At the r²SCAN level, NaCu5S3 [Cmcm] shows a net spin moment of 0.00 μ_B/atom.
At the r²SCAN level, the (111) surface of cubic Pd₆SnTh [Fm3̄m] shows a surface energy γ of 1.25 J m⁻².
According to r2SCAN+rVV10, trigonal Ga₄In₁₀Se₂₁ [P31c] has an E_form of -0.67 eV per atom.
At the r²SCAN level, the (013) surface of orthorhombic ordered Rb₀.₅K₀.₅TaTeO₆ [Imm2] (remark: may be polar) shows a surface energy γ of 1.14 J m⁻².
According to HSE06, hexagonal AlInS₃ [P6₁] has a calculated smallest valence-to-conduction band separation at the same k-point of 2.86 eV, a density ρ of 3.14 g/cm^3 and an energy above the convex hull of competing phases of 30 meV/atom.
At the r²SCAN level, rhombohedral Co₁₇Eu₂ [R3̄m] shows an average volume per atom of 12.8 A^3/atom.
At the r²SCAN level, K2BiNbO6 [P23] shows an average volume per atom of 16.1 A^3/atom.
According to r²SCAN, the (112̄1) surface of hexagonal ErNiSc [P6̄2m] (spin-restricted) has a surface energy γ of 1.31 J m⁻².